{"formula": "CuPtLa2", "sg": "No. 38", "case": "(100)-plane biaxial strain: -1.2%", "xc": "r²SCAN", "longest center-to-vertex distance in the Cu coordination polyhedron [Å]": 3.148, "lattice strain Δd/d_0 of the (100) planes [%]": 1.568}
{"formula": "CuSi2P3", "sg": "No. 44", "case": "(100)-plane biaxial strain: -1%", "xc": "r²SCAN", "longest center-to-vertex distance in the Cu coordination polyhedron [Å]": 2.249, "lattice strain Δd/d_0 of the (100) planes [%]": 0.655}
{"formula": "epsilon1-tricopper germanide", "sg": "No. 59", "case": "-1.5% uniaxial deformation along [001]", "xc": "r²SCAN", "longest center-to-vertex distance in the Cu coordination polyhedron [Å]": 2.654, "average transverse strain [%]": 0.573}
{"formula": "Cu2SiO3", "sg": "No. 36", "case": "(100)-plane biaxial strain: -1.6%", "xc": "rVV10", "longest center-to-vertex distance in the Cu coordination polyhedron [Å]": 1.894, "lattice strain Δd/d_0 of the (100) planes [%]": 2.209}
{"formula": "Cu2ZnSiS4", "sg": "Pmn21", "case": "at 5 GPa", "xc": "r²SCAN", "longest center-to-vertex distance in the Cu coordination polyhedron [Å]": 2.260, "ΔV/V_0 [%]": -4.979}
{"formula": "CuCl3", "sg": "C2/m", "case": "-2.4% uniaxial strain along [001]", "xc": "r²SCAN+D3(BJ)", "longest center-to-vertex distance in the Cu coordination polyhedron [Å]": 2.333, "average transverse strain [%]": 0.509}
{"formula": "copper(I) chromite (CuCrO2)", "sg": "No. 63", "case": "+3% uniaxial deformation along [100]", "xc": "PBEsol", "longest center-to-vertex distance in the Cu coordination polyhedron [Å]": 1.831, "average transverse strain [%]": -0.610}
{"formula": "AgCuSrGeS3Se", "sg": "No. 1", "case": "under 2 GPa pressure", "xc": "PBEsol", "longest center-to-vertex distance in the Cu coordination polyhedron [Å]": 2.409, "ΔV/V_0 [%]": -3.775}